Calculated properties

Calculations on L21 SnNiRh<sub>2</sub> (110) (4.3 Å film) with PBEsol yield a mean NN distance of 2.553 angstrom, a vertical distance between the film's topmost and bottommost nuclei of 2.709 angstrom and a closest atom–atom distance of 2.509 angstrom.

Calculations on Ni<sub>3</sub>Co<sub>4</sub>Ru (110) [No. 25] (6.1 Å film) with PBEsol yield a mean NN distance of 2.426 angstrom, a vertical distance between the film's topmost and bottommost nuclei of 4.066 angstrom and a closest atom–atom distance of 2.403 angstrom.